Calculated properties

Ag4Sc5Zn (P4/mmm)
functional: PBEsol
formation energy: -0.32 eV atom⁻¹

Fe4Co3 (I4/mmm)
functional: PET-OMat-S (machine-learned potential)
V/N: 11.5 A^3/atom

Au5LaY4, (110) thin film, about 10 Å thick, with copper in place of the outermost gold
functional: PBEsol
density of states N(E) averaged over approximately E_F ± 0.2 eV: 0.930 states/eV per atom

CuGaSe4Zn2 (R3m)
functional: PBEsol
density of states N(E) averaged over approximately E_F ± 0.4 eV: 0.207 states/eV per atom

hexagonal pentavanadium trisilicide, niobium atom occupying a vanadium lattice site (15-fold site), on 1 of 20 sublattice sites
functional: r²SCAN+rVV10
remark: doubtful
density of states N(E) averaged over approximately E_F ± 0.4 eV: 0.693 states/eV per atom

3R-niobium disulfide (R3m)
functional: LDA
density of states N(E) averaged over approximately E_F ± 0.4 eV: 0.727 states/eV per atom

double perovskite Ca2NiO6W, platinum atom occupying a nickel lattice site, on 1 of 4 sublattice sites
functional: HSE06
computed maximum bandgap in the neighbourhood of the Fermi energy: 1.825 eV
computed energy of the lowest unoccupied state relative to the highest occupied state: 1.825 eV
net magnetic moment of the simulation cell (spin only): 6 Bohr magnetons
max. atomic spin moment m_s: 1.754 Bohr magnetons

rubidium uranate (I4/mmm), neutral rubidium vacancy, calculated in a cell of 35 atoms
functional: PBEsol
average outward displacement of the defect's nearest neighbors: 0.080 Å
maximum host-atom displacement: 0.126 Å

lithium oxide (P42/mnm), (001) surface, slab thickness = 13.8 Å
functional: HSE06
ionization energy: 5.84 eV

Ge6Ni6Y (P-31m), neutral germanium vacancy (site 1 of 3), calculated in a cell of 39 atoms
functional: BEEF-vdW
density of states N(E) averaged over approximately E_F ± 0.4 eV: 0.580 states/eV per atom

BaLaO6Ti2 (P4/mmm), hafnium atom occupying a barium lattice site, on 1 of 4 sublattice sites
functional: r2SCAN
length of lattice vector a: 3.933 Å
lattice parameter c: 7.972 Å
doped-site bond distance d_avg, averaged over the 12 nearest neighbours: 2.703 Å
ΔV_atom/V_atom: -1.049 %

CoNiW2 (C2/m), (010) surface, slab thickness = 5.5 Å
functional: MACE-MPA-0 (machine-learned potential)
surface energy σ: 2.54 J/m^2

Ba3H8Ni2Sr (Amm2)
functional: HSE06
density: 4.514 g/cc
mean distance to the closest neighbouring atom: 2.082 Å
length of lattice vector a: 5.609 Å
unit-cell edge length b: 5.605 Å
lattice parameter c: 14.63 Å
mean nearest-neighbour (NN) distance of strontium for a coordination number of 8: 2.649 Å

HfN4NbTi2 (Cmmm), sulfur atom occupying a nitrogen lattice site (next to 2 Hf, 2 Nb and 2 Ti), on 1 of 16 sublattice sites
functional: HSE06
density of states N(E) averaged over approximately E_F ± 0.4 eV: 0.252 states/eV per atom

HgTe4Zn3 (Pm), bismuth atom occupying a tellurium lattice site (site 1 of 4), on 1 of 16 sublattice sites
functional: r2SCAN
length of lattice vector a: 7.271 Å
unit-cell edge length b: 4.367 Å
lattice parameter c: 7.624 Å
doped-site bond distance d_avg, averaged over the 4 nearest neighbours: 2.664 Å
ΔV_atom/V_atom: 0.261 %

HfSeTe (Cm), sheet, 1 layer
functional: HSE06+D3(BJ)
computed electronic band gap: 0.46 eV